Simulation summary

Q: What does DFT-HSE06 give for a near-interfacial As vacancy in the HfO2/GaAs(001) heterostructure (Ga-terminated substrate) (4.7 Å into the GaAs from interface 1, the upper cation-terminated (001) face of GaAs against HfO2, at a site bonded to 4 Ga, Fermi level at the VBM of GaAs, against grey As) (remark: one site in one model; not checked against measurements)?
A: The formation energy, charge state +3 is 3.32 eV, the formation energy, charge state +2 is 3.30 eV, the formation energy, charge state +1 is 2.95 eV and the formation energy, charge state 0 is 3.65 eV.

Task: estimate the optB88-vdW//rev-vdW-DF2 result for Al(C2H5)Cl on Al-terminated Ni2Al3(10-11) (remark: the same calculation in rev-vdW-DF2 missed its lab check).
Answer: E_form using solid Al and CH4, HCl and H2 gases as references -1.15 eV

Q: What does optB88-vdW//rev-vdW-DF2 give for cyclo[CCHCHCHCH] adsorbed on Rh(100) (remark: the same calculation in rev-vdW-DF2 missed its lab check)?
A: The E_form using CH4 gas and H2 gas as references is 4.57 eV.

Q: What does HISS give for Zr on Si's site near the interface of Hf0.5Zr0.5O2/SiO2 on Si(001) (0.6 Å into the amorphous Hf0.5Zr0.5O2 from interface 3, the second interface of SiO2 with Hf0.5Zr0.5O2, at a site bonded to 4 O, Fermi level at the VBM of Si, against hcp Zr and Si) (remark: one site in one model; a hybrid's energy for a metal is a doubtful reference; not checked against measurements)?
A: The formation energy, charge state 0 is -0.49 eV.

Task: estimate the r2SCAN+rVV10//rev-vdW-DF2 result for NH2 adsorbed on Ru(0001) precovered with hexafluoroacetylacetonate at 1.3 per nm² (1.59 nm² cell, hfac: hexafluoroacetylacetonate) (remark: the same calculation in rev-vdW-DF2 missed its lab check on clean surfaces).
Answer: E_form using NH3 gas and H2 gas as references -0.86 eV

Q: What does rev-vdW-DF2 give for adsorbed CH2NH2 on the Al/Cu-terminated (001) facet of the η2 phase of CuAl (lattice parameters a > c > b) (remark: this method missed its lab check)?
A: The ΔE_form with CH4, NH3 and H2 gases as the energy reference is -0.19 eV.

Task: estimate the RPBE//rev-vdW-DF2 result for Ni(CH3C(O)CHC(CH2)O) adsorbed on Al-terminated NiAl(100) (remark: the same calculation in rev-vdW-DF2 missed its lab check).
Answer: E_form using solid Ni and CH4, H2O and H2 gases as references 3.89 eV

Task: estimate the r2SCAN+rVV10 result for an O vacancy near the interface of amorphous HfO2 on monolayer MoS2 (6.1 Å into the amorphous HfO2 from interface 2, at a site bonded to 3 Hf, Fermi level at the VBM of monolayer MoS2, against O2 molecules) (remark: one site in one model; not checked against measurements).
Answer: formation energy, charge state +1 3.86 eV

Q: What does DFT-r2SCAN give for In-vacancy defect near the interface between Al2O3 and In0.5Ga0.5As(110) (2.6 Å into the In0.5Ga0.5As from interface 2, the lower (110) face of In0.5Ga0.5As against Al2O3, at a site bonded to 4 As, Fermi level at the VBM of In0.5Ga0.5As, against tetragonal In) (remark: one site in one model; the defect moves or rebonds away from this site; not checked against measurements)?
A: The formation energy, charge state +1 is 2.10 eV.

Q: What does DFT-HSE06 give for H_i near the amorphous-SiO2/β-Ga2O3(010) heterointerface (0.6 Å into the amorphous SiO2 from interface 2, bonded to 1 O at charge +1, bonded to 1 Ga at charge -1, Fermi level at the VBM of β-Ga2O3, against H2 molecules) (remark: one site in one model; not checked against measurements)?
A: The formation energy, charge state +1 is -4.35 eV, the formation energy, charge state 0 is 1.94 eV and the formation energy, charge state -1 is 3.69 eV.

Q: What does rev-vdW-DF2 give for SiH3SiHSiH3 adsorbed on Si-terminated PtSi(011) (axes b < a < c) precovered with 6.3 Cl per nm² (surface cell area 1.58 nm²) (remark: this method missed its lab check on clean surfaces)?
A: The E_form using SiH4 gas and H2 gas as references is -0.01 eV and the weakening of adsorption relative to the clean surface (positive if weaker) is 1.15 eV.

Q: What does optB88-vdW//rev-vdW-DF2 give for Al(CH3)2 adsorbed on the mixed aluminum/cobalt-terminated (110) face of CoAl already carrying 14.3 aluminum adatoms per square nanometer (surface cell area 0.91 nm²) (remark: the same calculation in rev-vdW-DF2 missed its lab check on clean surfaces; an adsorbed state may be short-lived)?
A: The formation energy, ΔE_form, using solid Al, CH4 gas and H2 gas as references is 0.45 eV and the weakening of adsorption relative to the clean surface (positive if weaker) is 0.66 eV.

Q: What does optB88-vdW//rev-vdW-DF2 give for cyclo[C(CH2)CCHCHCH] on ZrAl3(110) (D0₂₃ phase), Al-terminated (remark: the same calculation in rev-vdW-DF2 missed its lab check)?
A: The E_form using CH4 gas and H2 gas as references is 6.39 eV.

Q: What does HSE06+D3(BJ) give for a W vacancy near the interface of amorphous Al2O3 on monolayer WSe2 (3.2 Å into the monolayer WSe2 from interface 2, at a site bonded to 6 Se, Fermi level at the VBM of monolayer WSe2, against bcc W) (remark: one site in one model; includes a wider rearrangement of the stack; the carrier is trapped on other atoms nearby; not converged with the cell's size; a broken-symmetry spin state; a hybrid's energy for a metal is a doubtful reference; not checked against measurements)?
A: The formation energy, charge state -3 is 8.58 eV.

Task: estimate the r2SCAN+rVV10//rev-vdW-DF2 result for CCHCHCHCC adsorbed on the silicon-terminated (112) face of tetragonal WSi2 already carrying 14.5 silicon adatoms per square nanometer (surface cell area 1.24 nm²) (remark: the same calculation in rev-vdW-DF2 missed its lab check on clean surfaces; the surface itself rearranges; the layer rearranges into a higher form than its reference, and a lower one may exist; the search may have missed a lower arrangement of the layer).
Answer: E_form using CH4 gas and H2 gas as references 8.70 eV

Task: estimate the r2SCAN+rVV10//rev-vdW-DF2 result for atomic H on H-precovered (13.8 nm⁻²) Al/Rh-terminated RhAl(110) (surface cell area 1.01 nm²) (remark: the same calculation in rev-vdW-DF2 missed its lab check on clean surfaces).
Answer: E_f [reference species: H2(g)] -0.17 eV and weakening of adsorption relative to the clean surface (positive if weaker) 0.43 eV